DFT results

Task: estimate the r2SCAN on r2SCAN+rVV10 geometries result for a surface O atom (bonded to H and Si, and to Al of the adsorbate; 0.1 Å below the adsorbate-free surface's top heavy atom) beside the adsorbed product of the step O-AlMe(OiPr)* + H → O-Al(OiPr)(CH2)* + H2 (earlier: AlMe2(OiPr) monomer binds at O-H and loses Me as CH4) on α-cristobalite SiO₂(101) surface with 4.9 single silanol groups per nm² (0.61 nm⁻² coverage) (remark: the product may have lower forms).
Answer: ground-state q_Bader(O) -1.52 e and QTAIM charge of O in the presence of the core hole, including the hole's charge -0.93 e